DFT results

* Ti₃Ni₂RhGa₃ in P-62m, No. 189: r2SCAN absolute value of eQV_zz/h at the nickel nucleus 15.2 MHz, highest NQR transition frequency for Ni 7.62 MHz, principal component of the electric field gradient at the rhodium site 9.31 ×10²¹ V/m², rhodium electric field gradient (EFG) asymmetry parameter 0.00, principal component of the electric field gradient at the gallium site 6.99 ×10²¹ V/m², gallium electric field gradient (EFG) asymmetry parameter 0.21
* Nb₂RuAu in P4/mmm, No. 123: r2SCAN absolute value of eQV_zz/h at the ruthenium nucleus 84.0 MHz, highest NQR transition frequency for Ru 25.2 MHz
* CaMn₄In₈ in I4/mmm, No. 139: r2SCAN absolute value of eQV_zz/h at the manganese nucleus 17.8 MHz, highest NQR transition frequency for Mn 5.35 MHz
* Ba₂HfTiO₆ in P4mm, No. 99: r2SCAN absolute value of eQV_zz/h at the hafnium nucleus 143 MHz, highest NQR transition frequency for Hf 30.6 MHz, principal component of the electric field gradient at the titanium site 2.98 ×10²¹ V/m², titanium electric field gradient (EFG) asymmetry parameter 0.00, absolute value of eQV_zz/h at the titanium nucleus 17.8 MHz, highest NQR transition frequency for Ti 3.82 MHz
* CaBiVO5 in Pbca: r2SCAN absolute value of eQV_zz/h at the bismuth nucleus 674 MHz, highest NQR transition frequency for Bi 111 MHz, principal component of the electric field gradient at the vanadium site -2.48 ×10²¹ V/m², vanadium electric field gradient (EFG) asymmetry parameter 0.95, absolute value of eQV_zz/h at the vanadium nucleus 3.11 MHz, highest NQR transition frequency for V 0.602 MHz
* LaAlTe₃ in Pnma, No. 62: r2SCAN+rVV10 absolute value of eQV_zz/h at the aluminum nucleus 7.47 MHz, highest NQR transition frequency for Al 2.22 MHz
* LaZnSn in P-6m2: r2SCAN absolute value of eQV_zz/h at the zinc nucleus 4.31 MHz, highest NQR transition frequency for Zn 1.29 MHz, principal component of the electric field gradient at the tin site -5.36 ×10²¹ V/m², tin electric field gradient (EFG) asymmetry parameter 0.00
* BaCoCm₂O₅ in Immm, No. 71: r2SCAN+U absolute value of eQV_zz/h at the cobalt nucleus 121 MHz, highest NQR transition frequency for Co 25.6 MHz
* SrCaPd₂Ga₂ in P-3m1, No. 164: r2SCAN absolute value of eQV_zz/h at the calcium nucleus 0.876 MHz, highest NQR transition frequency for Ca 0.188 MHz, principal component of the electric field gradient at the palladium site 6.19 ×10²¹ V/m², palladium electric field gradient (EFG) asymmetry parameter 0.00, absolute value of eQV_zz/h at the palladium nucleus 98.8 MHz, highest NQR transition frequency for Pd 29.6 MHz
* NaGd(SO4)2 in P21/m: r2SCAN absolute value of eQV_zz/h at the gadolinium nucleus 314 MHz, highest NQR transition frequency for Gd 166 MHz
* Ti₂CoNi in Amm2, No. 38: r2SCAN absolute value of eQV_zz/h at the nickel nucleus 11.0 MHz, highest NQR transition frequency for Ni 5.51 MHz
* Rh₂AgGa₂ in P4/mbm, No. 127: r2SCAN absolute value of eQV_zz/h at the gallium nucleus 17.1 MHz, highest NQR transition frequency for Ga 9.01 MHz
* Zr₂ZnB₂ in Cmmm, No. 65: r2SCAN absolute value of eQV_zz/h at the zinc nucleus 6.63 MHz, highest NQR transition frequency for Zn 1.99 MHz, principal component of the electric field gradient at the boron site 0.47 ×10²¹ V/m², boron electric field gradient (EFG) asymmetry parameter 0.42, absolute value of eQV_zz/h at the boron nucleus 0.459 MHz, highest NQR transition frequency for B 0.236 MHz
* SrIn₂Al₂ in I4/mmm, No. 139: r2SCAN absolute value of eQV_zz/h at the aluminum nucleus 5.73 MHz, highest NQR transition frequency for Al 1.72 MHz
* Mn6ZnGe6 in P6/mmm: r2SCAN absolute value of eQV_zz/h at the zinc nucleus 13.1 MHz, highest NQR transition frequency for Zn 3.94 MHz
* ScZr₃F₁₅ in R-3c, No. 167: r2SCAN absolute value of eQV_zz/h at the zirconium nucleus 17.3 MHz, highest NQR transition frequency for Zr 5.16 MHz